According to optB88-vdW, orthorhombic TaWMo2Se8 in Pmm2 (biaxial ε_∥ = +2.4%, (010) plane) (remark: doubtful) has an electronic density of states near the Fermi level (within about 0.4 eV) of 0.262 states/eV per atom.
At the BLYP level, monoclinic TiPt2NiSi4 in Pm (remark: doubtful: it includes the strain energy of another functional's geometry) shows an E_f of -0.37 eV per atom.